Calculated properties

r²SCAN run on Sn2Pt3Pd5Zr8Ge2Si4 (space group Cm) finished: volume per atom = 20 Å³ per atom
PBEsol run on ThBaSb2 (space group R-3m), (11-20) facet, d_slab = 4.6 Å finished: EA = 2.9 eV
PBEsol run on AlGaZn2Ca, (100) slab, approximately 10 Å in thickness, {100}-oriented in the parent tetragonal frame, tin in place of the outermost aluminum finished: ⟨d_NN⟩ = 2.638 Å, distance between the outermost atomic planes = 8.788 Å, distance from a substituted site to the nearest host atom in the film = 2.698 Å
r²SCAN run on Cs2LiAlH6 (space group Fm-3m) finished: volume per atom = 15 Å³ per atom
HSE03+SOC run on NbSeI (space group F-43m), (001) facet, d_slab = 10.7 Å (remark: doubtful: this k-mesh is coarse for a metal) finished: EA = 4.3 eV
PET-OMat-S (machine-learned potential) run on InPd2Ti (space group P63/mmc) finished: volume per atom = 18 Å³ per atom
HSE06 run on HfSnO4 (space group Cmmm), neutral H interstitial, 48-atom cell, from the pure elements (remark: doubtful: it includes the strain energy of another functional's geometry) finished: E_f = 1.8 eV
r²SCAN run on Na2BiSbTe4 (space group P2/m), neutral Te vacancy (next to 2 Bi, 3 Na and 1 Sb), 32-atom cell finished: mean outward NN displacement Δr around the defect = -0.029 Å, largest displacement of a host atom = 0.531 Å
HSE06+D3 run on GaAl3Se2S2 (space group Cm) finished: calculated band gap = 2.3 eV
TM run on GaAuGeSe4 (space group C2) (remark: doubtful) finished: orientationally averaged effective hole mass (harmonic average) = 0.268 m_e
optPBE-vdW run on W2Ti2CN (space group I-4m2), (100) facet, d_slab = 4.2 Å (remark: doubtful: it includes the strain energy of another functional's geometry) finished: surface formation energy = 2.1 J/m²
HSE06+D3(BJ) run on HSbS2 (space group P-1), neutral Sb on the S site (next to 1 H), supercell size: 32 atoms (remark: doubtful: a missing or small moment may come from starting with too little spin, or none) finished: calculated largest eigenvalue gap in the neighborhood of the Fermi level = 0.891 eV, calculated highest occupied to lowest unoccupied eigenvalue gap = 0.000 eV, total spin magnetic moment of the cell = 0.000 Bohr magnetons, largest local magnetic moment (spin contribution) = 0.000 Bohr magnetons
PBEsol run on Zn3CdS3Te (space group Cm) (remark: without LO-TO splitting) finished: highest optical phonon frequency at Γ = 302 cm⁻¹
SevenNet-0 (machine-learned potential) run on CaIn2O4 (space group Cmcm), F substituting for O (next to 2 Ca and 3 In), 1 in 16 finished: substitution energy = -0.3 eV
HSE06 run on InAl2P2As (space group Cm), (010) surface, 10.0 Å film finished: calculated minimum direct band gap = 1.990 eV
PBEsol+DMFT run on diaboleite (H4Pb2CuO4Cl2), S-for-Cl substitution (1-fold site), site fraction 1/4 finished: highest long-lived on-site d-electron moment in the paramagnetic (PM) phase = 0.861 Bohr magnetons, maximum instantaneous local moment of a d shell = 0.972 Bohr magnetons